Computed values

Sr2Ca(BO3)2 (space group C2/m), holes by r2SCAN + SOC => thermopower at 600 K for a doping level of 1e+18 cm⁻³ 717 μV K⁻¹, thermopower at 600 K for a doping level of 1e+19 cm⁻³ 519 μV K⁻¹, thermopower at 600 K for a doping level of 1e+20 cm⁻³ 322 μV K⁻¹, thermopower at 600 K for a doping level of 1e+21 cm⁻³ 140 μV K⁻¹